otherwise H-passivated Si(001)-2×1 surface, reaction I* + H* → HI(g) (recombinative desorption) at neighbouring atoms of two dimers in one row (Ge-I and Ge-H), periodic surface cell, 2.36 nm² | r²SCAN+rVV10 (remark: not checked against measurements) | reaction energy to the separated products 2.71 eV